DFT results

[r2SCAN] Ca3SiO (space group Imma), -3.6% uniaxial strain along [010], other dimensions held: strain energy = 12.64 meV atom⁻¹, applied uniaxial stress (σ > 0 for tension) = -5.655 GPa
[PBEsol] Ti2TaPb (space group P4/mmm): B0 = 131 GPa
[LDA (VWN)] Mo3 N4 Ta1 (space group P-3m1, no. 164): mean density of states in a window of roughly ±0.2 eV centred on EF = 0.372 states/eV per atom
[r²SCAN+rVV10] As1 Fe3 Ni3 Sb2 (space group P-6, no. 174) (remark: not the ground state): mean density of states in a window of roughly ±0.4 eV centred on EF = 0.606 states/eV per atom, degree of spin polarisation around EF = -26.74 %, maximum local spin moment = 2.885 Bohr magnetons